trigonal yttrium oxide fluoride, Pd in an interstitial position (Pd_i) by DD-RSH-CAM (remark: a lower state may be missing; less sure for a partly filled d or f shell; the host's gap may be too wide; this method missed its lab check) => trap level E_t − E_v (+2/+1) 3.03 eV, trap depth E_c − E_t (+2/+1) 5.49 eV, trap level E_t − E_v (+1/0) 4.77 eV, donor ionization energy (+1/0) 3.76 eV, trap level E_t − E_v (0/-2) 7.01 eV, trap depth E_c − E_t (0/-2) 1.51 eV
ordered Hf0.5Zr0.5O2 (space group Pc), complex formed by La substituting for Hf and N substituting for O (La_Hf–N_O), an ordered alloy, in its lowest form at each charge by r²SCAN (remark: the pair may not be bound; its two charges lie on unlike sites or axes; not checked against measurements) => trap level E_t − E_v (0/-2) 1.52 eV, linear pressure coefficient of ε(0/-2) − E_VBM 12 meV/GPa, d(E_C − E_T)/dp, 0/-2 level 1 meV/GPa
luzonite-type Ga0.75Al0.25As, Pd in an interstitial position (Pd_i), an ordered alloy by HSE06 (remark: a lower state may be missing; less sure for a partly filled d or f shell; a charge may not be stable; this method missed its lab check) => trap level E_t − E_v (+1/0) 0.08 eV, donor ionization energy (+1/0) 1.59 eV
cubic scandium(III) oxide (space group Ia-3), C in an interstitial position (C_i) by r2SCAN with HSE06 band edges (remark: a lower state may be missing; the host's gap may be too narrow) => trap level E_t − E_v (-1/-2) 4.33 eV, trap depth E_c − E_t (-1/-2) 1.36 eV
1T-hafnium disulphide, Ti substituting for Hf (Ti_Hf) by r2SCAN+rVV10 with HSE06 band edges (remark: less sure for a partly filled d or f shell; this method missed its lab check) => acceptor ionization energy (0/-1) 1.54 eV, trap depth E_c − E_t (0/-1) 0.31 eV
α-Al2O3 (space group R-3c), C on Al's site next to Ga on Al's site, in its lowest form at each charge by r²SCAN (remark: not checked against measurements) => trap level E_t − E_v (+2/+1) 0.04 eV, linear pressure coefficient of ε(+2/+1) − E_VBM -8 meV/GPa, d(E_C − E_T)/dp, +2/+1 level 57 meV/GPa
ceria (cerium(IV) oxide), Er substituting for Ce (Er_Ce) by DD-RSH-CAM (remark: r2SCAN misplaces the host's 4f levels; this method missed its lab check) => trap level E_t − E_v (+3/+2) 0.86 eV, trap depth E_c − E_t (+3/+2) 4.28 eV, trap level E_t − E_v (+2/+1) 1.52 eV, trap depth E_c − E_t (+2/+1) 3.62 eV, trap level E_t − E_v (+1/-1) 1.55 eV, trap depth E_c − E_t (+1/-1) 3.58 eV
Se-substitutional W in freestanding ML 2H-MoSe2 by HSE06 (remark: such values missed their lab check) => acceptor ionization energy (0/-1) 1.45 eV, trap depth E_c − E_t (0/-1) 0.53 eV, (0/-1) transition level referenced to vacuum -4.28 eV
cubic ordered In0.25Al0.75P (space group P-43m), F substituting for P (F_P), an ordered alloy by HSE06 (remark: the host's gap may be too narrow) => trap level E_t − E_v (+2/0) 0.91 eV, trap depth E_c − E_t (+2/0) 1.49 eV
alpha-SnO (space group P4/nmm), Rh on Sn's site by HSE06 (remark: an unsure finite-size correction; less sure for a partly filled d or f shell; this method missed its lab check) => acceptor ionization energy (0/-1) 0.08 eV, trap depth E_c − E_t (0/-1) 0.25 eV
beta-gallia (space group C2/m), K substituting for Ga (K_Ga), on the Ga site with 6 O neighbours at a mean 2.00 Å, net spin 1 μB at charge +1 and 0 μB at charge 0 by HISS (remark: the same atoms are lower as another defect; this method missed its lab check) => trap level E_t − E_v (+1/0) 1.69 eV, donor ionization energy (+1/0) 3.70 eV
β-Si3N4 (space group P63/m), B on Si's site next to Si on N's site, on the N site with 3 Si neighbours at a mean 1.73 Å, net spin 1 μB at charge -1 and 0 μB at charge -2, in a metastable form at charge -2 by HSE06 (remark: one charge is never the lowest (negative U); the same atoms are lower as another defect) => trap level E_t − E_v (-1/-2) 4.96 eV, trap depth E_c − E_t (-1/-2) 0.81 eV
monoclinic ZrO2 (space group P21/c), N on O's site, on the O site with 3 Zr neighbours at a mean 2.09 Å, net spin 1 μB at charge +4 and 0 μB at charge +3, in a metastable form at charge +3 by DD-r2SCAN (remark: it has rearranged away from the named sites; one charge is never the lowest (negative U)) => trap level E_t − E_v (+4/+3) 2.22 eV, trap depth E_c − E_t (+4/+3) 3.79 eV
4H-SiC (space group P63mc), Al on Si's site next to Ge on Si's site, on the hexagonal site of Si and the hexagonal site of Si, net spin 1 μB at charge 0 and 0 μB at charge -1 by HSE06 (remark: the pair isn't bound at some charges) => acceptor ionization energy (0/-1) 0.18 eV, trap depth E_c − E_t (0/-1) 2.96 eV
monoclinic HfO2 (space group P21/c), Lu on Hf's site next to interstitial Cu, in its lowest form at each charge by DD-r2SCAN (remark: not checked against measurements) => trap level E_t − E_v (+2/+1) 1.17 eV, linear pressure coefficient of ε(+2/+1) − E_VBM 0 meV/GPa, d(E_C − E_T)/dp, +2/+1 level 8 meV/GPa
tetragonal ordered Mg0.5Zn0.5Se (space group P-4m2), Ti in an interstitial position (Ti_i), an ordered alloy by HSE06 (remark: a lower state may be missing; less sure for a partly filled d or f shell; a charge may not be stable; the host's gap may be too narrow; this method missed its lab check) => trap level E_t − E_v (+4/+3) 0.03 eV, trap depth E_c − E_t (+4/+3) 2.91 eV, trap level E_t − E_v (+3/+2) 0.29 eV, trap depth E_c − E_t (+3/+2) 2.65 eV